We ran BEEF-vdW on CaZnO$_{2}$ (P3$_{1}$21) and found that its Debye temperature from elastic wave velocities is 336.6 K.
We ran DFT-PBEsol on ZrSn3S8 (R-3m) and found that its Debye temperature from elastic wave velocities is 278.9 K.
We ran DFT-PBEsol on TaCuPtPd (I$\bar{4}$m2) and found that its Debye temperature from elastic wave velocities is 282.9 K.
We ran PET-MAD-S 1.6 (machine-learned potential) on MgZnTl$_{2}$F$_{6}$ (Fm$\bar{3}$m) and found that its Debye temperature from elastic wave velocities is 308.7 K.
We ran DFT-PBEsol on CaRhO$_{6}$Br (P312) and found that its Debye temperature from elastic wave velocities is 488.2 K.
We ran DFT-PBEsol on Rh$_{3}$In$_{4}$ (Cmmm) and found that its Debye temperature from elastic wave velocities is 302.9 K.
We ran DFT-PBEsol on Mg$_{2}$LiGaS$_{4}$ (I$\bar{4}$2m) and found that its Debye temperature from elastic wave velocities is 335.8 K.
We ran DFT-PBEsol on NaPbSeCl (R3m) and found that its Debye temperature from elastic wave velocities is 183.6 K.
When BeCdGe$_{2}$As$_{4}$ (I$\bar{4}$) is calculated with DFT (r2SCAN), the Debye temperature from elastic wave velocities is 330.5 K.
We ran hybrid DFT (HSE06) on KRbAuBr$_{3}$I (Pm) and found that its Debye temperature from elastic wave velocities is 108.6 K.
We ran DFT-PBEsol on Ti$_{2}$NiAu (P4mm) and found that its Debye temperature from elastic wave velocities is 350.7 K.
We ran DFT (r2SCAN) on TaS (P-6m2) and found that its Debye temperature from elastic wave velocities is 397.2 K.